Calculated properties

r2SCAN+rVV10 predicts that polar orthorhombic HfO₂ (No. 29) with 3.12% of the anions replaced by N and 1.56% of the O sites vacant to balance charge (-2% biaxially strained (111) film, modeled with a cell of Hf₃₂O₆₁N₂) has a d_polar, anion average, referenced to fluorite sites of 0.281 angstrom.
r2SCAN+rVV10 gives polar o-Hf₀.₅Zr₀.₅O₂ with 12.5% of the cations replaced by Tb and 3.12% of the O sites left vacant as compensation (fully relaxed Hf₁₄Zr₁₄Tb₄O₆₂ supercell, one special quasi-random structure) a d_polar, anion average, referenced to fluorite sites of 0.237 angstrom.